First-principles data

* K2Li4LaAcAs4 [C2/m], +0.5% (001) biaxial strain: PET-OMat-S+D3(BJ) (machine-learned potential) cell volume per atom 23.8 Å³ per atom
* ordered Ge0.5Si0.5 [Iba2]: hybrid DFT (HSE06) cell volume per atom 19.5 Å³ per atom
* LaAlTe2 [P1]: DFT-PBEsol cell volume per atom 28.1 Å³ per atom
* Al4N3As [R-3m]: PET-OMAD-S (machine-learned potential) cell volume per atom 10.5 Å³ per atom
* Cu4SnSiS6 [Cm], -1.2% biaxial strain in the (001) plane: DFT (LDA) cell volume per atom 17.5 Å³ per atom
* RbPtO6I [P312]: vdW-DF cell volume per atom 18.1 Å³ per atom
* Sn4PbGeSi2 [Cm]: BEEF-vdW cell volume per atom 31.7 Å³ per atom
* Au2Al2STeSe2 [C2]: MS0 cell volume per atom 24.6 Å³ per atom